Simulation summary

| crystal | symmetry | system | method | result |
|---|---|---|---|---|
| LuMoO<sub>4</sub> | P2/c, monoclinic | - | HSE | maximum local magnetic moment 0.46 μ_B; saturation magnetisation μ_0M_s 0.00 T; min(E<sub>non</sub>-FM) − E<sub>FM</sub> -8 meV per magnetic atom |
| Li<sub>4</sub>VO<sub>4</sub>F | P2<sub>1</sub>, monoclinic | carriers: both | HSE | minimum effective mass of holes over all directions at the HSE06 level 5.24 m_0; largest eigenvalue of the HSE06 hole effective mass tensor 17.41 m_0; assured DOS mass m<sub>d</sub>* for holes from HSE06 5.18 m_0; p-type Fermi surface complexity factor calculated with the HSE06 hybrid functional 2.2; assured HSE06 complexity factor for holes 0.8; min[E<sub>VB1</sub>(k) − E<sub>VB2</sub>(k)] for the top two valence bands near the VBM (HSE06) 0.00 eV |
| ZrFe<sub>4</sub>Al | F-43m, cubic | - | r²SCAN | ratio of the second-largest to the largest principal plasma energy 1; solar absorptivity of a planar surface 40 %; T<sub>vis</sub> (daylight, 10 nm thick film) 21 %; plasmonic FOM (−Re ε/Im ε) at 633 nm 0.00; optical reflectivity at a wavelength of 633 nm 57 %; difference in reflectivity between polarization directions at a wavelength of 633 nm 0 points |
| Ag<sub>2</sub>InGaTe<sub>4</sub> | I-4, tetragonal | - | r²SCAN | atomic volume 32.4 A^3/atom |
| Nb<sub>2</sub>Fe<sub>3</sub>Al | P6<sub>3</sub>/mmc, hexagonal | - | phonons alone in PBEsol, with the spins held in order, at 300 K | phonon-limited electron mean free path at 300 K 1.7 nm; phonon-limited electrical resistivity at 300 K 189.42 uOhm cm |
| Hf3Nb2B6 | Cmmm | - | linear response in r2SCAN | electron-phonon mass enhancement parameter λ 0.28 |
| Ho5SiS5 | C2/m | (010) surface | r²SCAN | vacuum work function 3.30 eV |
| Y2MgPd2 | P4/mbm | - | r2SCAN with the coupling to phonons | Sommerfeld coefficient γ (r2SCAN, SOC-corrected where applicable) 11.18 mJ/(mol K²) |
| MoSe<sub>2</sub> | R3m, rhombohedral | - | PBEsol, with the gap widened to HSE06's | optical dielectric constant ε<sub>∞</sub> with the gap opened to match HSE06 13.2; static permittivity ε<sub>s</sub> (HSE06-corrected band gap) 13.7 |
| RbO<sub>3</sub> | P2<sub>1</sub>/c, monoclinic | - | r²SCAN | formation enthalpy -0.67 eV per atom |
| RbZn(SO<sub>4</sub>)Cl | P2<sub>1</sub>/c, monoclinic | - | r²SCAN | magnetic moment 0.00 Bohr magnetons per atom |
| ordered Mg<sub>0.5</sub>Cd<sub>0.5</sub>O | R-3m, rhombohedral | - | phonons at Γ and the response to a field (r2SCAN) | ε<sub>s</sub> (AMSET input) 14.4; effective POP energy 68 meV |